Task: estimate the PBEsol result for Mo self-diffusion along the coincidence interface of Mo(110) with bcc Ta(110) (9:8 surface cells in registry, relative rotation 19.5°, tantalum strained by 1.1% and 1.1%) (remark: the same calculation in r2SCAN missed its lab check; an idealized interface; metastable, as the host can rebuild around the defect; an atom of the conductor has entered the other material).
Answer: formation energy of a Mo vacancy, E_f^vac 1.97 eV

Q: What does r2SCAN give for Mo self-diffusion along the coincidence interface of Mo(110) with N-terminated wurtzite AlN(000-1) (6:5 lattice match, 19.5° rotation, strains of 1.4% and -0.6% in AlN) (remark: this method missed its lab check; an idealized interface)?
A: The formation energy of a Mo vacancy, E_f^vac is 0.63 eV and the formation energy of the Mo self-interstitial atom (SIA) is 4.40 eV.

Q: What does RPBE give for Mo self-diffusion along the Σ9 (114)[1-10] symmetric tilt grain boundary in bcc Mo (remark: the same calculation in r2SCAN missed its lab check)?
A: The formation energy of a Mo vacancy, E_f^vac is 1.57 eV and the formation energy of the Mo self-interstitial atom (SIA) is 1.47 eV.

Task: estimate the PBEsol result for Mo self-diffusion along the coincidence interface of Mo(110) with Ta-terminated WC-type TaN(0001) (15:14 lattice match, 0.4° rotation, strains of 1.4% and -0.7% in TaN) (remark: the same calculation in r2SCAN missed its lab check; an idealized interface).
Answer: formation energy of a Mo vacancy, E_f^vac 2.84 eV